First-principles data

Crystal; Space group; Functional; Density of states within about 0.2 eV of the Fermi energy [states/eV per atom]; Spin polarization P close to the Fermi level [%]; Highest spin magnetic moment among all atomic sites [Bohr magnetons]
Fe6NO; R-3; DFT-r2SCAN; 0.525; -50.75; 2.924